Simulation summary

[AM05] beta-tungsten (remark: doubtful: the average over energy may be far from the value at the Fermi level itself, and can even change the other way): average DOS within approximately ±0.2 eV of the Fermi level = 0.355 states/eV per atom
[PBEsol] Mo3Pd2 in I4/mmm: average DOS within approximately ±0.2 eV of the Fermi level = 0.918 states/eV per atom
[optB86b-vdW] Cu1 Si1 Ti1 in P63/mmc, #194: average DOS within approximately ±0.2 eV of the Fermi level = 0.430 states/eV per atom
[HSE06] Fe1 Re1 in Pmma, #51, at the lattice parameters of MnFe: average DOS within approximately ±0.2 eV of the Fermi level = 0.527 states/eV per atom, ⟨v_F⟩ = 6.650 10⁵ m/s
[LDA] alpha′-Ag3In in Pm-3m, #221: average DOS within approximately ±0.2 eV of the Fermi level = 0.300 states/eV per atom, ⟨v_F⟩ = 12.37 10⁵ m/s
[PBEsol+SOC] Y2Sc2O in P4/mmm, at 8 GPa: average DOS within approximately ±0.2 eV of the Fermi level = 0.977 states/eV per atom
[r2SCAN] Ni2AgSn4 in R-3m: average DOS within approximately ±0.2 eV of the Fermi level = 0.332 states/eV per atom
[LDA] Nb3 Pb2 Ti3 in R32, #155: average DOS within approximately ±0.2 eV of the Fermi level = 1.542 states/eV per atom, maximum atom-resolved spin moment = 0.000 μB
[PBEsol] TaCu2 in Fd-3m: average DOS within approximately ±0.2 eV of the Fermi level = 1.726 states/eV per atom
[PBEsol] In1 Pd3 Sn2 in P-6m2, #187, at 3 GPa: average DOS within approximately ±0.2 eV of the Fermi level = 0.476 states/eV per atom
[LAK] Cd3 Cr1 in Pm-3m, #221 (remark: not the ground state): average DOS within approximately ±0.2 eV of the Fermi level = 0.427 states/eV per atom, ⟨v_F⟩ = 9.564 10⁵ m/s, near-E_F spin polarization = -2.63 %, maximum atom-resolved spin moment = 4.014 μB
[BLYP] In2 Sb1 Se1 in R-3m, #166: average DOS within approximately ±0.2 eV of the Fermi level = 0.349 states/eV per atom, ⟨v_F⟩ = 8.821 10⁵ m/s